Relaxed structures from a DFT study of B on C's site next to Si on C's site in SiC (P63mc); 4H polytype, on the quasi-cubic site of C and the quasi-cubic site of C

They can include metastable forms, forms that only their symmetry keeps from distorting, and reference structures, such as a clean host or a free molecule. Many lattices were held, and may come from another functional. Learned potentials proposed many of the starting structures, and made any amorphous part.

A supercell with the defect (1 B, 78 C and 81 Si atoms, net moment 1 μB), relaxed in HSE06:
160
Lattice="-6.1558 10.6622 0 7.6948 -2.6655 -10.0772 -12.3116 -5.3311 0" pbc="T T T"
Si -4.608 -2.665 -10.076
Si -6.159 -0.002 -10.07
C -6.142 -5.34 -8.186
C -3.075 -5.338 -8.188
C -7.573 -2.698 -8.182
C -4.571 -2.668 -8.188
C -1.532 -2.676 -8.192
C 1.537 -2.653 -8.188
C 4.6 -2.654 -8.195
B -9.21 -0.049 -8.212
C -6.121 -0.007 -8.179
C -3.068 0.002 -8.189
C -0.015 -0.023 -8.193
C 3.11 -0.038 -8.188
C -10.792 2.676 -8.188
C -7.699 2.666 -8.188
C -4.648 2.667 -8.189
C -1.612 2.679 -8.193
Si 1.601 2.743 -8.225
C -6.161 5.335 -8.191
C -3.101 5.338 -8.189
C -0.087 5.398 -8.189
Si -4.615 -6.223 -7.561
Si -6.082 -3.569 -7.555
Si -3.058 -3.563 -7.562
Si 0.004 -3.552 -7.566
Si -4.597 -0.892 -7.557
Si -1.547 -0.909 -7.564
Si 1.544 -0.877 -7.553
Si 4.632 -0.907 -7.558
Si -6.172 1.765 -7.557
Si -3.123 1.78 -7.563
Si -7.696 4.442 -7.563
Si -4.633 4.443 -7.565
Si -1.576 4.454 -7.55
Si -3.088 7.115 -7.563
Si -0.04 7.154 -7.556
Si -7.637 -0.927 -7.521
Si -0.189 1.707 -7.477
Si 3.313 1.677 -7.46
Si -9.256 1.808 -7.535
Si 1.449 4.762 -7.385
C -7.693 -6.221 -5.66
C -6.137 -3.56 -5.655
C -3.073 -3.558 -5.669
C -4.61 -0.891 -5.66
C -1.54 -0.888 -5.671
C 1.541 -0.872 -5.662
C -12.32 1.782 -5.657
C -6.163 1.772 -5.661
C -3.085 1.778 -5.667
C -10.776 4.437 -5.667
C -7.697 4.442 -5.672
C -4.621 4.442 -5.671
C -1.54 4.442 -5.658
C -6.154 7.113 -5.674
C -3.08 7.112 -5.67
C -9.191 -3.566 -5.593
C -7.676 -0.904 -5.618
C -10.8 -0.845 -5.557
C -9.24 1.788 -5.644
C -0.035 1.767 -5.61
Si -1.539 -2.662 -5.058
Si -4.621 2.665 -5.051
Si -9.239 5.327 -5.054
Si -6.159 5.334 -5.058
Si -3.078 5.332 -5.056
Si -4.617 8.009 -5.057
Si -9.224 -5.339 -5.011
Si -6.151 -5.334 -5.035
Si -7.661 -2.668 -4.995
Si -4.605 -2.666 -5.036
Si -12.342 0.021 -4.983
Si -9.214 0.011 -5.011
Si -6.146 -0.003 -5.026
Si -3.076 0.002 -5.041
Si -0.006 -0.007 -5.022
Si -10.778 2.669 -5.029
Si -7.698 2.668 -5.045
Si -1.559 2.671 -5.014
Si 1.54 2.665 -5.038
Si -1.544 8 -5.036
C -3.075 0.004 -3.151
C -13.851 2.664 -3.151
C -7.702 2.661 -3.163
C -4.608 2.664 -3.168
C -9.248 5.326 -3.172
C -6.161 5.332 -3.17
C -3.063 5.326 -3.18
C -7.7 8.008 -3.18
C -4.616 8.01 -3.179
C -9.233 -5.334 -3.136
C -10.771 -2.667 -3.145
C -7.682 -2.666 -3.118
C -4.614 -2.664 -3.147
C -12.323 0.008 -3.114
C -9.225 0.002 -3.128
C -6.147 0.004 -3.138
C -0.001 -0.001 -3.145
C -10.777 2.665 -3.142
C -1.544 2.67 -3.134
C -12.315 5.328 -3.146
Si -6.155 3.532 -2.568
Si -7.722 6.237 -2.577
Si -4.589 6.229 -2.594
Si -10.772 -4.445 -2.514
Si -7.693 -4.445 -2.507
Si -12.311 -1.777 -2.51
Si -9.229 -1.778 -2.511
Si -6.147 -1.771 -2.506
Si -3.077 -1.772 -2.525
Si -13.856 0.895 -2.507
Si -10.769 0.891 -2.509
Si -7.688 0.891 -2.513
Si -4.611 0.893 -2.52
Si -1.538 0.89 -2.515
Si -15.384 3.556 -2.525
Si -12.314 3.553 -2.513
Si -9.235 3.556 -2.527
Si -3.08 3.56 -2.522
Si -10.777 6.22 -2.523
Si -6.162 8.886 -2.538
C -6.153 3.522 -0.688
C -7.735 6.247 -0.7
C -4.565 6.225 -0.74
C -6.169 8.888 -0.658
C -10.774 -4.446 -0.62
C -12.307 -1.778 -0.617
C -9.234 -1.778 -0.619
C -6.154 -1.769 -0.615
C -13.844 0.89 -0.616
C -10.765 0.892 -0.618
C -7.691 0.894 -0.619
C -4.613 0.897 -0.625
C -1.538 0.889 -0.622
C -15.376 3.558 -0.646
C -12.312 3.553 -0.619
C -9.233 3.56 -0.629
C -3.073 3.557 -0.625
C -13.854 6.22 -0.616
C -10.781 6.222 -0.626
C -9.238 8.891 -0.628
Si -6.147 5.349 -0.307
Si -4.62 7.989 -0.069
Si -13.847 -2.667 0
Si -10.772 -2.671 0.001
Si -7.696 -2.665 -0.002
Si -15.379 0 -0.003
Si -9.23 -0.001 -0.003
Si -6.153 0.008 0
Si -3.08 0.004 -0.007
Si -10.772 2.668 -0.001
Si -7.696 2.673 -0.011
Si -4.61 2.672 -0.008
Si -15.394 5.321 -0.003
Si -12.321 5.329 0
Si -9.242 5.335 -0.014
Si -10.777 7.999 -0.002
Si -7.697 8.006 -0.015
Si -6.159 10.654 -0.005
